Compound	Space group	Method	Remark	Bulk/shear modulus ratio	Longitudinal elastic wave velocity (v_l) [km s⁻¹]	Transverse elastic wave velocity v_t [km s⁻¹]	Average acoustic velocity [km s⁻¹]	Debye characteristic temperature [K]	Minimum lattice thermal conductivity κ_min [W/(m·K)]
orthorhombic Zr₄Ni₃Pt	Pmm2, orthorhombic	DFT-r2SCAN	metallic, and in good metals electrons carry most of the heat	3.60	4.90	2.21	2.49	286	0.77